According to DFT (r2SCAN), Ni substituting for Fe (next to 8 Fe) in D03 Fe3Ga [Fm-3m] (1 in 24) has a density of states within about 0.4 eV of the Fermi level of 0.791 states/eV per atom, a spin polarisation near the Fermi level of -57.66 %, a net spin moment of the cell of 59.31 μB and a largest spin moment on one atom of 2.743 μB. At the optB88-vdW level, a neutral Pd-site vacancy (VPd) (14-fold site) in yttrium palladium boride Y2Pd6B [P4/mmm] (36 atoms per supercell) shows a density of states within about 0.4 eV of the Fermi level of 0.289 states/eV per atom. At the r²SCAN+D3(BJ)-ATM level, a Ru substitutional on Al (RuAl) in FeSi-type AlPt (1-in-16 replacement) shows a density of states within about 0.4 eV of the Fermi level of 0.346 states/eV per atom. At the SOGGA level, an Y substitutional on Hf (YHf) in Zr3HfSTe7 [P3m1] (1-in-4 replacement) shows a density of states within about 0.4 eV of the Fermi level of 0.288 states/eV per atom. According to DFT (PBEsol), a Se substitutional on S (SeS) (4-fold site) in tantalum nickel sulfide Ta9Ni2S6 [P-62m] (x_Se = 8.33%) has a density of states within about 0.4 eV of the Fermi level of 0.471 states/eV per atom. According to DFT (r2SCAN), a Pb substitutional on Si (PbSi) in tetragonal YSi2 (1-in-20 replacement) has a density of states within about 0.4 eV of the Fermi level of 0.382 states/eV per atom. According to r²SCAN+rVV10, the Fe-Pt compound Fe4Pt5 [I4/mmm] has a density of states within about 0.4 eV of the Fermi level of 0.777 states/eV per atom, a spin polarisation near the Fermi level of -55.17 % and a largest spin moment on one atom of 3.336 μB. According to DFT (r2SCAN), a neutral Ga-site vacancy (VGa) in Mg-In-Ga compound Mg2InGa [P4/mmm] (32 atoms per supercell) has a density of states within about 0.4 eV of the Fermi level of 0.378 states/eV per atom. At the hybrid DFT (HSE06) level, a Zr substitutional on Hf (ZrHf) in Hf-Co-Al compound Hf2CoAl8 [P4/mmm] (1-in-8 replacement) shows a density of states within about 0.4 eV of the Fermi level of 0.303 states/eV per atom. At the HISS level, a neutral Ta-site vacancy (VTa) (next to 8 Ta) in Ti-Ta compound Ti2Ta5 [I4/mmm] (35 atoms per supercell) shows a density of states within about 0.4 eV of the Fermi level of 0.974 states/eV per atom. According to DFT (PBEsol), A15 Nb3Ge [Pm-3n] has a density of states within about 0.4 eV of the Fermi level of 1.112 states/eV per atom. At the hybrid DFT (HSE06) level, the Ba-Ag-Ga compound Ba3Ag8Ga3 [P-1] shows a density of states within about 0.4 eV of the Fermi level of 0.432 states/eV per atom.